Calculated properties

α-cristobalite SiO2(101) slab with single (Q3) silanols at a coverage of 4.9 nm⁻², Zr atom (in a molecule with no bond to the surface; bonded to 3 N and 5 C) of intact adsorbed ZrCp(NMe2)3, surface coverage 0.61 nm⁻²; r²SCAN+rVV10 (remark: at best metastable, as a reacted form is lower); min. Zr-N bond distance 2.03 Å; max. Zr-N bond distance 2.18 Å; min. Zr-C bond distance 2.50 Å; max. Zr-C bond distance 2.62 Å; height along the surface normal, measured from the adsorbate-free slab's topmost heavy atom 3.1 Å
4H-SiC(0001) surface with each topmost Si atom terminated by one H atom, etch step (*C)3Si• + CCl4(g) → (*C)3SiCl + CCl3(g) (the dangling bond taking Cl from CCl4), A_cell = 0.98 nm²; r²SCAN+rVV10 (remark: on the hexagonally stacked one of this polytype's two terraces); theoretical thin-slab bandgap (before the etch step, surface states included) 1.74 eV; theoretical thin-slab E_gap incl. surface states after reaction and desorption of any volatile product 2.82 eV
an extra Ti atom in amorphous Si3N4, charge +1, mean over cells; r2SCAN meta-GGA (remark: a learned potential made the glass); atoms-in-molecules charge of Ti at the migration TS 1.52 e; transition-state total magnetic moment for migration 1 μ_B; distance between Ti and the closest neighboring atom in the activated state of migration 1.98 Å; transition-state strain energy of the glass matrix for migration 5.17 eV
ferroelectric orthorhombic (Pca2_1) ZrO2 with 1.56% uncompensated oxygen vacancies (per O site), (111)-oriented film under 0% in-plane biaxial strain, Zr32O63 cell, homogeneous polarization reversal in which the polar layers become spacers and the spacers become polar; r²SCAN+rVV10 (remark: not checked against measurements); activation barrier for ferroelectric switching 41.7 meV per formula unit; end-point energy difference of the switching path (final minus initial) at fixed dopant arrangement 7.8 meV per formula unit; half of the polarisation reversal 2P_s along the c-axis 54.4 μC/cm2; spontaneous polarization along the film normal 31.8 μC/cm2